rev-vdW-DF2 predicts that GeC in P6₃/mmc (remark: without LO-TO splitting) has a highest optical phonon frequency at Γ of 841 cm-1.